{"compound": "Cd5 Se5 Te1 Zn1", "space_group": "P1, triclinic", "system": "arsenic at the selenium position (As(Se)) (site 2 of 5), 1/10 substitution", "method": "PET-MAD-S 1.6 (machine-learned potential)", "substitution energy E_sub [eV]": 1.85}